MnV(PO₄)₂(OH)₂ (P-1) by r2SCAN+U -> electron mass (at 18° from the normal to the ac plane) 0.98 m_e, electron mass (at 5° from a) 1.7 m_e, electron mass (at 14° from [01−1]) 5.2 m_e
C₁₃H₆S₁₂ (P-1) by r2SCAN+rVV10 shifted to the HSE06 gap -> refractive index at 589 nm (at 36° from b) 1.88, refractive index at 589 nm (at 11° from a) 2.49, refractive index at 589 nm (at 41° from c) 2.69
YRh3As (I4mm) by DFT-r2SCAN (remark: metallic, and in good metals electrons carry most of the heat) -> bulk over shear modulus 3.08, longitudinal sound speed 5.14 km/s, transverse sound speed 2.44 km/s, mean sound speed 2.75 km/s, Debye temperature 317 K, minimum lattice thermal conductivity 0.84 W/(m K)
SrBi2PtO6 (R3) by DFT-r2SCAN -> mean Bader charge (Sr) 1.60 e, mean Bader charge (Bi) 1.87 e, mean Bader charge (Pt) 1.59 e, mean Bader charge (O) -1.15 e
V3CrAl2C2 (P3m1) by DFT-r2SCAN -> elastic constant (C11) 347 GPa, elastic constant (C12) 75.4 GPa, elastic constant (C13) 89.2 GPa, elastic constant (C33) 332 GPa, elastic constant (C44) 143 GPa, elastic constant (C14) 4.6 GPa
Ni2Pt (C2/m) by DFT-r2SCAN -> volume 12.4 Å³ per atom
Mg₅Pt₂ (Ibam) by DFT-r2SCAN -> elastic constant (C11) 128 GPa, elastic constant (C12) 67.9 GPa, elastic constant (C13) 62.1 GPa, elastic constant (C22) 123 GPa, elastic constant (C23) 47.3 GPa, elastic constant (C33) 124 GPa
InSnSe (I4/mmm) by r2SCAN+rVV10 -> unscreened plasma energy of free electrons 5.57 eV, least unscreened plasma energy over polarisations 4.12 eV, lowest plasmon 14.42 eV, plasmonic quality −ε1/ε2 at 633 nm 0.10, sunlight absorbed by an opaque piece 38 %, daylight through a 10 nm film 22 %
ScPTe (Pnma) by DFT-r2SCAN -> electrons per atom (filled shells, Te 5p) 4.5, band centre from the Fermi level (filled shells, Te 5p) -3.20 eV
Cu₂MnF₈ (I-42m) by r2SCAN+U -> electron effective mass 9.90 electron masses
CsNa₂Gd₂(BO₃)(PO₄)₂ (Cmcm) by DFT-r2SCAN -> field gradient Vzz (Cs) 4.87 ×10²¹ V/m², field gradient's asymmetry (Cs) 0.42, quadrupole coupling size (Cs) 0.404 MHz, highest NQR line (Cs) 0.085 MHz, field gradient Vzz (Na) 1.85 ×10²¹ V/m², field gradient's asymmetry (Na) 0.51
ScHf2AuN (P4/mmm) by DFT-r2SCAN -> mean Bader basin volume (Sc) 10.5 Å³, mean Bader basin volume (Hf) 14.6 Å³, mean Bader basin volume (Au) 32.0 Å³, mean Bader basin volume (N) 12.1 Å³
EuHgSnS₄ (Ama2) by r2SCAN+rVV10 -> mean Bader charge (Eu) 1.58 e, mean Bader charge (Hg) 0.58 e, mean Bader charge (Sn) 1.57 e, mean Bader charge (S) -0.94 e
Pd₂Cu₃Au (P4/mmm) by DFT-r2SCAN -> permittivity at 633 nm (ε1) -10, permittivity at 633 nm (ε2) 16
HfZn2Si (P4/mmm) by DFT-r2SCAN -> mean Bader basin volume (Hf) 13.9 Å³, mean Bader basin volume (Zn) 14.4 Å³, mean Bader basin volume (Si) 18.8 Å³
VFe14Co (Cmmm) by DFT-r2SCAN -> site moments (V) -1.89 μB, site moments (Co) 1.87 μB
VFeCo (I4mm) by DFT-r2SCAN -> field gradient Vzz (V) 0.43 ×10²¹ V/m², field gradient's asymmetry (V) 0.00, quadrupole coupling size (V) 0.540 MHz, highest NQR line (V) 0.116 MHz, field gradient Vzz (Fe) -1.06 ×10²¹ V/m², field gradient's asymmetry (Fe) 0.00
Ca2MnO4 (Pbam) by DFT-HSE06 -> theoretical least direct gap 3.27 eV
La₂Rh₂Zn (Immm) by DFT-r2SCAN -> mean Bader charge (La) 1.32 e, mean Bader charge (Rh) -1.25 e, mean Bader charge (Zn) -0.14 e
Hf₂ZrBi (P2₁/m) by DFT-r2SCAN -> reflectance (450 nm) 45 %, reflectance (550 nm) 46 %, reflectance (633 nm) 49 %, reflectance (650 nm) 50 %
Zr3TaRu4 (Pmmm) by DFT-r2SCAN -> plasma frequency 4.55 eV, rms Fermi velocity 5.31 ×10⁵ m/s, resistivity times mean free path 14.1 ×10⁻¹⁶ Ω m², lowest plasma frequency 3.96 eV, highest plasma frequency 4.89 eV, resistivity times mean free path along best axis 12.6 ×10⁻¹⁶ Ω m²
CeV₂O₆(IO₃) (Pbcm) by DFT-r2SCAN -> field gradient Vzz (I) -53.5 ×10²¹ V/m², field gradient's asymmetry (I) 0.07, quadrupole coupling size (I) 890 MHz, highest NQR line (I) 267 MHz
perovskite cerium scandate by r2SCAN+U shifted to the HSE06 gap -> onset of direct absorption at 1 per μm 3.63 eV, theoretical onset above band gap 0.02 eV, onset of direct absorption at 10 per μm 6.41 eV, direct absorption at 589 nm 0.00 per μm, efficiency of an ideal solar cell 0.5 μm thick by direct absorption 0.6 %
Sr2Au4ZnIn3 (P-4m2) by DFT-r2SCAN -> states at the Fermi level per eV per atom of its element (Sr 4d) 0.61, states at the Fermi level per eV per atom of its element (Au 5d) 0.086, states at the Fermi level per eV per atom of its element (Zn 3d) 0.006, states at the Fermi level per eV per atom of its element (In 5s) 0.062, states at the Fermi level per eV per atom of its element (In 5p) 0.71